Simulation summary

DFT-r2SCAN predicts that triclinic Hg2Mo2O7 (space group P-1) has a net moment of 0.00 μB per atom.

DFT-r2SCAN gives La3AlC3 (space group Pnma) a net moment of 0.00 μB per atom.

HSEsol predicts that orthorhombic Ca3MgTe4 (space group Cmmm) has a net moment of 0.00 μB per atom.

DFT-HSE06 predicts that tetragonal Ca2LaSnN (space group P4/mmm) has a net moment of 0.00 μB per atom.

r2SCAN+rVV10 gives monoclinic Hg2CdSe3 (space group Cc) a net moment of 0.00 μB per atom.

DFT-r2SCAN predicts that orthorhombic Mn2Fe3Al3 (space group Immm) has a net moment of 1.72 μB per atom.

DFT-r2SCAN gives rhombohedral Na5Ca2 (space group R-3m) (remark: the magnetic order is undecided) a net moment of 0.03 μB per atom.

r2SCAN+rVV10 predicts that monoclinic LaCu2In2 (space group C2/m) has a net moment of 0.00 μB per atom.

DFT-r2SCAN gives CdAlSbS (space group Pmn21) a net moment of 0.00 μB per atom.

r2SCAN+U gives Cu2NiO2 (space group C2/c) a net moment of 0.00 μB per atom.

DFT-r2SCAN gives tetragonal YbNi4P2 (space group P4_2/mnm) a net moment of 0.00 μB per atom.

DFT-r2SCAN predicts that tetragonal Sc2SeS (space group P4/mmm) has a net moment of 0.00 μB per atom.

DFT-PBEsol gives fluorite-type cobalt disilicide a net moment of 0.00 μB per atom.

DFT-r2SCAN predicts that orthorhombic La2Pt4Cu3 (space group Cmce) has a net moment of 0.00 μB per atom.

r2SCAN+U gives tetragonal SrV4O9 (space group P4/n) (remark: the magnetic order is undecided) a net moment of 0.00 μB per atom.

DFT-r2SCAN predicts that rhombohedral CaMg3Bi3 (space group R3c) has a net moment of 0.00 μB per atom.

DFT-r2SCAN gives trigonal CaZnSeS (space group P3m1) a net moment of 0.00 μB per atom.

rev-vdW-DF2 predicts that tetragonal In2BiSb (space group I-42d) has a net moment of 0.00 μB per atom.

DFT-r2SCAN gives hexagonal TlAs (space group P6_3mc) a net moment of 0.00 μB per atom.

r2SCAN+U predicts that triclinic ZnV13O18 (space group P1) has a net moment of 0.00 μB per atom.

DFT-r2SCAN gives orthorhombic Sr2Pd4Tl3 (space group Cmce) a net moment of 0.00 μB per atom.

r2SCAN+D4 gives monoclinic Ge2S3 (space group C2) a net moment of 0.00 μB per atom.

r2SCAN0 gives monoclinic lutetium hafnate (space group C2/m) a net moment of 0.00 μB per atom.

DFT-r2SCAN predicts that Cd5SeS4 (space group R3m) has a net moment of 0.00 μB per atom.

DFT-PBEsol predicts that tetragonal LaIr2As2 (space group P4/nmm) has a net moment of 0.00 μB per atom.

r2SCAN+U gives monoclinic magnesium dititanate (space group C2/c) a net moment of 0.00 μB per atom.

r2SCAN+rVV10 predicts that tetragonal HoSe2 (space group P4/nmm) (remark: 4f moments left out) has a net moment of 0.00 μB per atom.

DFT-r2SCAN predicts that monoclinic Zr5TiN6 (space group C2/m) has a net moment of 0.00 μB per atom.

DFT-PBEsol predicts that rhombohedral La8PdAu4 (space group R-3m) has a net moment of 0.00 μB per atom.

DFT-r2SCAN predicts that hexagonal EuGaSn (space group P6_3/mmc) (remark: the magnetic order is undecided) has a net moment of 0.00 μB per atom.

r2SCAN+rVV10 gives AgMgGaSe3 (space group C222) a net moment of 0.00 μB per atom.

r2SCAN+rVV10 gives tetragonal potassium tetracyanothallate(III) (space group I4_1/a) a net moment of 0.00 μB per atom.